MnAg<sub>2</sub>CaBr<sub>6</sub> in R-3 was studied in r²SCAN+U+rVV10 shifted to the HSE06 gap, where its static index of refraction (electronic only) equals 1.96, its high-frequency dielectric constant ε<sub>∞</sub> equals 3.83, its refractive index at a wavelength of 589 nm equals 2.00, its double refraction at long wavelengths equals 0.021, its refractive-index anisotropy at 589 nm equals 0.024 and its Abbe value equals 28.